First-principles data

BGa2P3(11-20) surface (space group P3m1, No. 156), 7.3 Å film
functional: HISS
ionization potential: 6.10 eV